DFT results

r2SCAN meta-GGA gives NiCuO3 in R3c a volume of 9 Å³ per atom.
r2SCAN+U predicts that CoPr2O4 in Cmce has a heat of formation of -2.9 eV per atom.
DFT (PBEsol) predicts that the (111) face of Rh2RbF6 in Fd-3m has a surface energy γ of 0.2 J/m^2.
HSE06 hybrid DFT gives Mo4Y2BaO16 in C2/c a computed energy band gap of 4.7 eV.
r2SCAN meta-GGA predicts that Al2Cr5Si in I4/mcm has a shear modulus of elasticity of 74 GPa and a Young's modulus (Y) of 173 GPa.
r2SCAN+rVV10 predicts that TaAgSb2Te6 in P1 has a density of 7.23 g cm⁻³, a formation energy with respect to competing phases of 68 meV per atom, an atomisation energy per atom of 3.35 eV per atom and a density of states at the Fermi energy of 0.29 per eV per atom.
r2SCAN meta-GGA gives ZrSc2O5 in P21/c a heat of formation of -3.8 eV per atom.
r2SCAN meta-GGA predicts that AlMoYC in P2/c has a density of 5.66 g cm⁻³, a formation energy with respect to competing phases of 48 meV per atom, an atomisation energy per atom of 5.66 eV per atom and a density of states at the Fermi energy of 0.57 per eV per atom.
r2SCAN meta-GGA predicts that Ti2CoNi3ZnGa in R3m has a heat of formation of -0.5 eV per atom.
r2SCAN+U gives NiKO2 in C2/c an incompressibility of 36 GPa.
r2SCAN meta-GGA predicts that the (0001) surface of SiI3 in R-3 has an ionization potential (IP) of 6.7 eV.
r2SCAN meta-GGA gives the (311) surface of YAs in F-43m (remark: perhaps lowered by a distortion) a surface energy γ of 1.1 J/m^2.